DFT results

Crystal & Space group & System & Method & Remark & Result \\
\hline
bare AlN (10$\bar{1}$0) substrate & - & C atom (in CH3; bonded to 3 H, and to Al of the surface) of reacted SiMe4 (split into C3H9Si (on Al and N) and CH3 (on Al)), at a coverage of 1.08/nm² & HSE06 ΔSCF on r2SCAN+rVV10 geometries & not checked against measurements; other products may be lower & core-level C 1s binding-energy shift (relative to C bonded to 3 H and Si in gaseous SiMe4) -1.94 eV \\
one Rh atom on defect-free freestanding single-layer InSe & - & - & r2SCAN+rVV10 & not checked against measurements & cross-layer diffusion barrier from the global-minimum site 1.96 eV \\
reaction (Cp)* → CHCHCHCHCH* on Si-terminated TaSi2(10-12) & - & - & rev-vdW-DF2 & this method missed its lab check & barrier height from the adsorbed reactant to the transition state 1.09 eV \\
reaction Ir(EtCp)(cod)* → Ir(cyclo[CH2CH2CHCHCH2CHCHCH])(EtCp)* + H* on Al/Ir-terminated IrAl(110) & - & cod: 1,5-cyclooctadiene & rev-vdW-DF2 & - & C-H bond length in the transition state (breaking bond) 1.64 angstrom; TS imaginary mode frequency with a frozen slab (absolute value) 645 cm-1; net Bader charge of the adsorbate at the transition state 0.03 e; ZPE correction to the forward barrier -0.10 eV \\
amorphous InGaZnO4 & - & O atom (bonded to 1 In and 2 Ga; 2.60 Å from the defect) at interstitial H (charge -1; as a hydroxyl; nearest metals In at 2.4 Å, Zn at 2.5 Å, Ga at 2.6 Å, Zn at 2.9 Å and In at 3.0 Å) & LAK on r2SCAN geometries & such values missed their lab check; a learned potential made the glass; the structure isn't a minimum in HSE06; it may ionize in a larger cell; metals trap two of the electrons, and in HSE06 such forms are almost never as stable as charge +1 & ¹⁷O quadrupolar coupling constant C_Q 5.95 MHz \\
Si-Si bond cleavage in SiH$_2$(OH)-SiH$_2$F (a cluster model of silicon) by OH⁻ in aqueous solution & - & associative pathway, 3 additional explicit waters, etchant concentration 1 mol/L & PBE0-D3(BJ)/SMD//B3LYP-D4 & this method missed its lab check & relative Gibbs energy of the pre-reactive complex (25 °C, separated reactants as zero) -14.1 kJ mol⁻¹; relative Gibbs energy of TS1 (Si-O bond forming and H transfer, 25 °C, separated reactants taken as zero) 34.5 kJ mol⁻¹; relative free energy ΔG of the adduct IM1 at 25 °C (separated reactants taken as zero) -8.5 kJ mol⁻¹; free energy of the second transition state (Si–Si bond breaking) with respect to the isolated reactants at 25 °C 21.2 kJ mol⁻¹; Gibbs energy of the 2nd intermediate with respect to the infinitely separated reactants at 25 °C (bond ruptured, new group attached to the centre) -9.3 kJ mol⁻¹; free energy of the H-transfer transition state TS3 relative to the isolated reactants at 25 °C -9.6 kJ mol⁻¹ \\
(Lu, Ta) co-doped monoclinic ZrO$_2$ (P21/c) with 6.25% Lu and 6.25% Ta on the cation sites & - & fully relaxed Zr$_{28}$Lu$_2$Ta$_2$O$_{64}$ supercell, one special quasi-random structure & HSE06 & not checked against measurements & theoretical bandgap energy (counting any defect levels) 5.14 eV \\
Pd2Si & P-62m & free-standing 0.55 nm thick (0001) film, 3 atomic layers, both faces Pd/Si-terminated and cut 1.75 Å above the next Pd/Si layer, 300 K, current along [1-100] & PBEsol on rescaled r2SCAN geometries & not checked against measurements & conductance per unit width in the ballistic limit (Fermi energy shifted by -0.2 eV) 2.60 G₀/nm; conductance per unit width in the ballistic limit (Fermi energy shifted by -0.1 eV) 3.27 G₀/nm; conductance per unit width in the ballistic limit (Fermi energy shifted by +0.1 eV) 6.71 G₀/nm; conductance per unit width in the ballistic limit (Fermi energy shifted by +0.2 eV) 6.28 G₀/nm \\
4H-silicon carbide & P6$_3$mc, hexagonal & Ag$_{\mathrm{i}}$, under the most favourable growth conditions for the dopant, Δμ_Ag = 0 eV relative to the elemental phase & r2SCAN with HSE06 band edges & a lower state may be missing; an unsure finite-size correction; not checked against measurements & defect formation energy at the valence band maximum (q = +3) 8.52 eV \\
silicon & - & Ni$_{\mathrm{Si}}$, spin-polarized, total moment 1 μB at charge state +1 and 0 μB at charge state 0 & r²SCAN & the spin is unsure; such values missed their lab check & structural relaxation energy of the q = +1 state from the atomic positions of the q = 0 state 0.10 eV; S$_{HR}$ in charge state +1, from the geometry of charge state 0 7.9; effective phonon energy ħΩ in charge state +1, along the +1/0 configuration coordinate 13 meV; structural relaxation energy of the q = 0 state from the atomic positions of the q = +1 state 0.11 eV; S$_{HR}$ in charge state 0, from the geometry of charge state +1 6.4; effective phonon energy ħΩ in charge state 0, along the +1/0 configuration coordinate 17 meV \\
the Σ11 (441)/(-2-25)[1-10] asymmetric tilt grain boundary in bcc Ta & - & - & r²SCAN & not checked against measurements; may depend on the cell's size & Griffith work of fracture to the crystal's plain, relaxed surfaces 4.24 J/m^2 \\
SiCl(CH₃)₂* → SiClCH₃* + CH₃* on Co(0001) & - & - & rev-vdW-DF2 & this method missed its lab check & barrier height from the adsorbed reactant to the transition state 0.53 eV \\
monoclinic hafnium oxide & P2$_1$/c, monoclinic & P$_{\mathrm{O}}$, 3-fold Hf-coordinated O site, mean distance 2.08 Å, total magnetic moment 0 μB for q = +5 and 1 μB for q = +4, metastable configuration for q = +4 & HSE06 & it has rearranged away from the named sites; one charge is never the lowest (negative U); such values missed their lab check & structural relaxation energy of the q = +5 state from the atomic positions of the q = +4 state 2.47 eV; S$_{HR}$ in charge state +5, from the geometry of charge state +4 47; effective phonon energy ħΩ in charge state +5, along the +5/+4 configuration coordinate 51 meV; structural relaxation energy of the q = +4 state from the atomic positions of the q = +5 state 1.36 eV; S$_{HR}$ in charge state +4, from the geometry of charge state +5 45; effective phonon energy ħΩ in charge state +4, along the +5/+4 configuration coordinate 26 meV \\
gaseous MoO2(OH)⁻ & - & singlet, anion of: hydroxodioxomolybdenum & B2GP-PLYP-D3(BJ)//ωB97X-D3(BJ) & - & E(triplet) − E(singlet) 0.32 eV \\
Si0.5Ge0.5(100)-(2×1), with one H on each dimer atom & - & surface Si atom (bonded to 2 Si and Ge, and to O of the adsorbate; 1.4 Å below the adsorbate-free surface's top heavy atom) beside reacted O2 (inserted into a surface Si-Si bond), coverage 0.82 per nm² & HSE06 ΔSCF on r2SCAN+rVV10 geometries & one random arrangement of the alloy; other products may be lower & Si 2p3/2 core-level binding energy (CLBE, from the surface's pre-adsorption vacuum level, aligned to one measured peak) 104.78 eV; Si 2p3/2 BE shift from the substrate signal 0.78 eV \\
KHg$_2$ & Imma, orthorhombic & crystal structure from r²SCAN, cell edges a, b, c in order of increasing length & r2SCAN+SOC & - & ballistic conductance per unit area across the (001) plane 0.352 ×10¹⁵ S/m²; ballistic conductance per unit area across the (100) plane 0.390 ×10¹⁵ S/m²; ballistic conductance per unit area across the (010) plane 0.434 ×10¹⁵ S/m²; ballistic conductance per unit area across the (110) plane 0.402 ×10¹⁵ S/m²; ballistic conductance per unit area across the (101) plane 0.377 ×10¹⁵ S/m²; ballistic conductance per unit area across the (011) plane 0.380 ×10¹⁵ S/m² \\
Zr$_9$Pt$_{11}$ & I4/m, tetragonal & at the r2SCAN equilibrium geometry & PBEsol & - & ⟨v$_F$⟩ 2.73 ×10⁵ m/s \\
tungsten trioxide & P2$_1$/c, monoclinic & As$_{\mathrm{i}}$, each chemical potential set to the energy per atom of the pure element & HSE06 & a lower state may be missing; not checked against measurements & midgap formation energy -2.66 eV; energetically most favorable charge state, Fermi level halfway between VBM and CBM 3 e; defect formation energy at the valence band maximum (q = +3) -7.33 eV \\
(10$\bar{1}$4) surface of CoCl$_2$ & - & reaction Co* + 2 Cl* + 2 PEt3(g) → Co vacancy + CoCl2(PEt3)2(g) at a top Co atom (originally bonded to 5 Cl), A = 1.49 nm² per surface cell & RPBE//r2SCAN+rVV10 & not checked against measurements; another spin state is close in energy & overall reaction energy per atom removed -1.16 eV \\
H2S adsorbed on bare GaN(10-10) & - & coverage 1.01 per nm², reacted: split into SH (on Ga) and H (on N), 1 S-H bond opened & r2SCAN+rVV10 & - & summed Bader charge over the original adsorbate atoms -0.15 e; ΔE$_{vac}$ on adsorption 0.20 eV \\
PtAl & P213 & free-standing 1.46 nm thick (100) film, 12 atomic layers, both faces Al/Pt-terminated and cut 0.92 Å above the next Al/Pt layer, 300 K, current along the less conductive in-plane <100> axis & r²SCAN & not checked against measurements & ballistic conductance divided by width (G$_b$/W) 4.60 G₀/nm; ballistic conductance per unit cross-sectional area 0.243 ×10¹⁵ S/m²; specific ballistic conductance (G/A) divided by its bulk value 1.20; (σ/τ)/(σ/τ)_bulk at equal constant τ 1.22 \\
bare (111)-oriented gold surface & - & ordered monolayer of the phosphonic acid C4H11O3P (R-PO(OH)2 → RPO3H* + ½ H2, R = butyl) & optB88-vdW on rev-vdW-DF2 geometries & not checked against measurements; without the herringbone reconstruction; a small difference, which magnifies errors & energy change per molecule added on taking the packing density from 3.43 to 3.92 per nm² (negative if energy is released) -0.7 eV; energy change per molecule added on taking the packing density from 3.92 to 4.58 per nm² (negative if energy is released) -1.3 eV \\
CH3CCH adsorbed on Al/Sc-terminated Al3Sc(111) & - & - & RPBE//rev-vdW-DF2 & the same calculation in rev-vdW-DF2 missed its lab check on binding energies & Gibbs free energy change on adsorption (harmonic) at 200 °C and 10 Pa -0.15 eV; Gibbs free energy change on adsorption (harmonic) at 300 °C and 10 Pa 0.11 eV; Gibbs free energy change on adsorption (harmonic) at 400 °C and 10 Pa 0.37 eV \\
an isolated pair of neutral Cr and Ni atoms & - & lowest electronic state found, relative to the separate atoms & scalar-relativistic ωB97M-V & not checked against measurements & interatomic potential energy U(r) at r = 2 Å -0.576 eV \\
reaction CH$_2$C* → CH$_2$* + C* on the Si-terminated tetragonal WSi$_2$(112) surface & - & - & RPBE//rev-vdW-DF2 & not checked against measurements; the surface itself rearranges & surface reaction energy ΔE, each adsorbate in its own cell 0.59 eV \\
CH$_3$CH$_2$CH$_2$CH$_2$_ads → CH$_3$CH$_2$CH$_2$CH_ads + H_ads on silicon-terminated Mo$_3$Si(110) & - & - & r2SCAN+rVV10//rev-vdW-DF2 & the same calculation in rev-vdW-DF2 missed its lab check & barrier height from the adsorbed reactant to the transition state 1.08 eV \\
dimolybdenum nitride & I4$_1$/amd, tetragonal & freestanding [001]-oriented nanowire, 0.59 nm in diameter,, 18 atoms/cell, cell formula Mo$_{12}$N$_6$ & RPBE on rescaled r2SCAN geometries & not checked against measurements & E − E$_{bulk}$ per atom at 0 K 1.071 eV/atom; excess energy per unit nominal surface area at 0 K 2.08 J/m^2 \\
AlN (wurtzite), Be content 16.7% and Sn content 16.7% of cation sites & - & fully relaxed Al$_{32}$Be$_8$Sn$_8$N$_{48}$ supercell, one special quasi-random structure & HSE06 & this method missed its lab check & theoretical bandgap energy (counting any defect levels) 3.27 eV \\
bare Ru(0001) & - & bis(diethylamino)silane adsorbed, 1.57 nm² cell & transition-state theory on rev-vdW-DF2//r2SCAN+rVV10 & this method missed its lab check on desorption & Arrhenius activation energy of molecular desorption at 250 °C 1.26 eV; log10 k$_{des}$ (k$_{des}$ in s⁻¹) for desorption of the intact molecule at 150 °C 4.3; log10 k$_{des}$ (k$_{des}$ in s⁻¹) for desorption of the intact molecule at 250 °C 7.2; log10 k$_{des}$ (k$_{des}$ in s⁻¹) for desorption of the intact molecule at 350 °C 9.1; log10 k$_{des}$ (k$_{des}$ in s⁻¹) for desorption of the intact molecule at 450 °C 10.5 \\
near-interface As dangling bond backed by Al, Ga and In (one each) in an Al$_2$O$_3$ on As-terminated In$_{0.5}$Ga$_{0.5}$As(001) stack & - & 1.1 Å into the In0.5Ga0.5As from interface 1, the upper As-terminated (001) face of In0.5Ga0.5As against Al2O3, total charge +1, reaction: As-H → bare As + H in a nearby bond & HISS + transition-state theory with a kT/h prefactor & one path at one site in one model; the bonds that change differ from those named; may include a change elsewhere in the stack; not checked against measurements & log10(k$_{rev}$/s⁻¹) with zero-point energy correction at 125 °C 2.5; log10(k$_{rev}$/s⁻¹) with zero-point energy correction at 400 °C 7.0 \\
amorphous In-Ga-Zn oxide (In:Ga:Zn = 5:1:3) & - & In atom (bonded to 5 O; 2.83 Å from the defect) at interstitial H (charge +1; as a hydroxyl; nearest metals Zn at 2.3 Å, In at 2.6 Å, In at 2.7 Å, In at 2.8 Å and In at 2.9 Å) & r²SCAN & not checked against measurements; a learned potential made the glass; without the cell's charged background, about 0.2 eV higher per unit of positive charge; with the core hole its sign may differ & initial-state In 1s binding energy relative to the average for indium in the defect-free film -0.29 eV; In 1s BE shift (initial state only, same atom, defective minus pristine) -0.02 eV \\
m-zirconia & - & Si$_{\mathrm{O}}$, 4e Wyckoff site with mixed coordination by zirconium (3) and oxygen (1), ⟨d⟩ = 2.21 Å over all neighbours & DD-RSH-CAM & - & q$_{max}$ (stable charge states) 6 e; lowest stable charge state -4 e \\